## HfTiS6 (space group Pm)
HSE06+D3 results
energy of mixing from HfS3 and TiS3 in the P21/m structure: 12.46 meV/atom